DFT results

NiAs-type scandium monotelluride in P6₃/mmc, no. 194 | r2SCAN | average volume per atom 25.7 Å3/atom
Bi₃AsSe₃ in P2₁/m, no. 11 | r2SCAN | average volume per atom 30.9 Å3/atom
HfCu in P21/m, no spin | rev-vdW-DF2 | average volume per atom 16.8 Å3/atom
HfSeS in P21/m | HSE06+D3 | average volume per atom 22.6 Å3/atom
Ga2Sb2C4N2H16S7 in C2/c | r2SCAN+rVV10 | average volume per atom 13.4 Å3/atom
Ti₃NbN₄ (titanium niobium nitride) in Pm-3m, no. 221 | r2SCAN | average volume per atom 9.8 Å3/atom
Dy₆In₂C (dysprosium indium carbide) in Fm-3m, no. 225 | r2SCAN | average volume per atom 25.8 Å3/atom
Aurivillius-phase BBN | r2SCAN+rVV10 | average volume per atom 13.5 Å3/atom
Sr₃GeO₅ in P4/ncc, no. 130 | HSE06 | average volume per atom 16.0 Å3/atom
Pt3Se4 in R-3m | optB86b-vdW | average volume per atom 20.1 Å3/atom
SiSeS in C2/m, no. 12 | r2SCAN+rVV10 | average volume per atom 26.3 Å3/atom
Ti2Ni2In in P42/mnm | r2SCAN | average volume per atom 14.7 Å3/atom